Computed values

formula & symmetry & system & theory & result \\
\hline
α-dicobalt silicide & - & Ru(Co) (site 2 of 2), 1 in 16 & v2-sregTM & density of states within about 0.4 eV of the Fermi energy 0.773 states/eV per atom; spin polarization near the Fermi level -7.31 %; total spin moment ms of the cell 7.733 Bohr magnetons; maximum local spin moment 0.751 Bohr magnetons \\
La2ZnIn & P4/mmm & (110) surface, 10.6 Å film & HSE & calculated energy gap 0.00 eV \\